Simulation summary

We ran DFT-LDA on the (110) face of AlNiRh2 (space group Fm-3m, no. 225) (8.3 Å film) and found that its net magnetization is 0.29 μB per atom.

We ran DFT-LDA on ordered Rb0.8K0.2H (space group R-3m, no. 166) (remark: doubtful: it includes the strain energy of another functional's geometry) and found that its heat of formation is -0.27 eV per atom.

When Au substituting for Ni (next to 3 Fe and 9 Ni) in FeCo3Ni8 (space group P-31m) (1 in 24) is calculated with r2SCAN+rVV10, the electronic density of states near the Fermi level (within about 0.4 eV) is 0.929 states/eV per atom, the degree of spin polarisation around E_F is -67.50 % and the maximum site-projected spin moment is 3.098 μB.

We ran r²SCAN on ordered In0.5Ga0.5Se (space group P4/mmm, no. 123) and found that its theoretical band gap is 0.00 eV.

We ran r²SCAN on the (010) face of AsMgNi2 (space group Cmcm, no. 63) (14.4 Å film) and found that its ⟨d_NN⟩ is 2.395 angstrom, its film thickness (nucleus to nucleus) is 13.34 angstrom and its closest atom–atom distance is 2.243 angstrom.

We ran r²SCAN on Al6As7B (space group R3m, no. 160) and found that its unit-cell parameter a is 3.937 angstrom and its c-axis length is 67.77 angstrom.

We ran GGA-PBEsol on the (110) face of Pd4RuTi3 (space group P4/mmm, no. 123) (4.5 Å film) and found that its electronic density of states near the Fermi level (within about 0.2 eV) is 0.815 states/eV per atom.

We ran r²SCAN on the (010) face of GeO6Si2 (space group C2/c, no. 15) (11.1 Å film) and found that its surface energy γ is 2.13 J/m².

We ran GGA-PBEsol on Cu4Ni4Pt (space group I4/mmm, no. 139) and found that its elastic stiffness coefficient c33 is 266.3 GPa, its elastic stiffness coefficient c44 is 119.7 GPa, its Poisson's ratio (Hill) is 0.335, its aggregate compressional wave velocity V_P is 5.296 km/s, its transverse wave speed c_T in a polycrystalline solid is 2.641 km/s and its Θ_D (elastic) is 393.1 K.

We ran r²SCAN on Co substituting for Al in 2H-CuAlO2 (space group P63/mmc) (1 in 8) and found that its theoretical largest gap near E_F is 1.316 eV and its theoretical electronic gap between occupied and empty levels is 1.316 eV.

We ran r²SCAN on the (001) face of AsGaMg (space group C2, no. 5) (15.0 Å film) and found that its surface energy γ is 0.36 J/m².

When HfS2Se2Ta (space group P2/m, no. 10) is calculated with rev-vdW-DF2, the volume is 21.8 A^3/atom.

We ran r²SCAN on the (11-20) face of ordered Sc0.25In0.25Al0.5N (space group P3m1, no. 156) (5.0 Å film) and found that its ⟨d_NN⟩ is 1.893 angstrom, its film thickness (nucleus to nucleus) is 3.623 angstrom and its closest atom–atom distance is 1.789 angstrom.

We ran HSE on the (0001) surface of Cu2Sn3 (space group R-3c) (10.5 Å film) (remark: doubtful: it includes the strain energy of another functional's geometry) and found that its surface energy γ is 0.76 J/m².

We ran HSE12 on the (100) face of cesium tetrabromogallate (space group Pnma, no. 62) (12.2 Å film) and found that its theoretical smallest direct gap is 5.173 eV.

We ran PET-OMat-S (machine-learned potential) on a neutral nitrogen vacancy defect (VN) (next to 3 Hf and 3 Zr) in HfN4TaZr2 (space group P3m1, no. 156) (32-atom cell, from the pure elements) and found that its formation energy is 3.50 eV.